According to DFT-r2SCAN, ZnNiCoTa (space group F$\bar{4}$3m, #216) has a Ta 5d PDOS at E$_F$ (states/eV/Ta atom) of 0.38, a Co 3d PDOS at E$_F$ (states/eV/Co atom) of 0.10, a Ni 3d PDOS at E$_F$ (states/eV/Ni atom) of 0.19 and a Zn 3d PDOS at E$_F$ (states/eV/Zn atom) of 0.007.

At the DFT-r2SCAN level, Ga$_5$Co$_6$Zr (space group Cmmm, #65) shows a Zr 4d PDOS at E$_F$ (states/eV/Zr atom) of 0.21, a Co 3d PDOS at E$_F$ (states/eV/Co atom) of 0.38, a Ga 4s PDOS at E$_F$ (states/eV/Ga atom) of 0.018 and a Ga 4p PDOS at E$_F$ (states/eV/Ga atom) of 0.13.

At the DFT-r2SCAN level, AlZn$_4$Sc (space group C2/m, #12) shows a Sc 3d PDOS at E$_F$ (states/eV/Sc atom) of 0.76, a Zn 3d PDOS at E$_F$ (states/eV/Zn atom) of 0.009 and an Al 3p PDOS at E$_F$ (states/eV/Al atom) of 0.27.

At the DFT-r2SCAN level, GaFe$_{10}$B$_3$ (space group Fm$\bar{3}$m, #225) shows a Fe 3d PDOS at E$_F$ (states/eV/Fe atom) of 0.42, a Ga 4s PDOS at E$_F$ (states/eV/Ga atom) of 0.084, a Ga 4p PDOS at E$_F$ (states/eV/Ga atom) of 0.28 and a B 2p PDOS at E$_F$ (states/eV/B atom) of 0.22.

According to DFT-r2SCAN, Y6PN2S2 (space group C2/m) has an Y 4d PDOS at E$_F$ (states/eV/Y atom) of 0.59, a P 3p PDOS at E$_F$ (states/eV/P atom) of 0.075, a N 2p PDOS at E$_F$ (states/eV/N atom) of 0.086 and a S 3p PDOS at E$_F$ (states/eV/S atom) of 0.053.

According to DFT-r2SCAN, ordered YGa$_{0.2}$Al$_{0.8}$ (space group P4/mmm, #123) has an Y 4d PDOS at E$_F$ (states/eV/Y atom) of 0.42, a Ga 4s PDOS at E$_F$ (states/eV/Ga atom) of 0.065, a Ga 4p PDOS at E$_F$ (states/eV/Ga atom) of 0.20 and an Al 3p PDOS at E$_F$ (states/eV/Al atom) of 0.14.

At the DFT-r2SCAN level, RhInSn3 (space group C2/m) shows a Rh 4d PDOS at E$_F$ (states/eV/Rh atom) of 0.25, an In 5s PDOS at E$_F$ (states/eV/In atom) of 0.059, an In 5p PDOS at E$_F$ (states/eV/In atom) of 0.22, a Sn 5s PDOS at E$_F$ (states/eV/Sn atom) of 0.053 and a Sn 5p PDOS at E$_F$ (states/eV/Sn atom) of 0.30.

According to DFT-r2SCAN, RhY$_3$ (space group Cmcm, #63) has an Y 4d PDOS at E$_F$ (states/eV/Y atom) of 1.02 and a Rh 4d PDOS at E$_F$ (states/eV/Rh atom) of 0.26.